When ScGa3Al2 [P-3m1] is calculated with MACE-MPA-0 (machine-learned potential) (remark: doubtful: it relaxed to a cell whose proportions differ from the given one's by over 8%), the min. optical phonon freq. at Γ (imag. as negative) is 72.65 1/cm. When TiNi2As2 [P-3m1, trigonal] is calculated with PET-OMat-S (machine-learned potential), the min. optical phonon freq. at Γ (imag. as negative) is 103.7 1/cm. When Y3Ru2Au [P4/mmm, tetragonal] (+3% strain along the [100] axis, no transverse cell relaxation) is calculated with r2SCAN, the min. optical phonon freq. at Γ (imag. as negative) is 56.15 1/cm. When beta-Co2As2O7 (external pressure of 10 GPa) is calculated with PBEsol, the min. optical phonon freq. at Γ (imag. as negative) is -111.2 1/cm. We ran HSE06 on ordered Cd0.25Hg0.25Zn0.5Se [P3m1, trigonal] (external pressure of 2 GPa) and found that its min. optical phonon freq. at Γ (imag. as negative) is 21.66 1/cm. We ran r2SCAN on CaAgCdSi2 [I-4m2] and found that its min. optical phonon freq. at Γ (imag. as negative) is 82.27 1/cm. We ran rev-vdW-DF2 on BiSeBr [R3m, rhombohedral] and found that its min. optical phonon freq. at Γ (imag. as negative) is 74.49 1/cm, its mean κ_lat (T = 300 K) is 2.788 W/mK, its κph(300 K) perpendicular to the c axis is 3.727 W/mK, its c-axis component of the lattice thermal conductivity tensor at 300 K is 0.912 W/mK and its isotropic average of the lattice thermal conductivity tensor at 300 K in the absence of isotopic disorder is 2.806 W/mK. We ran r2SCAN on CrAu2 [P63/mmc] (remark: not the ground state) and found that its min. optical phonon freq. at Γ (imag. as negative) is 36.94 1/cm.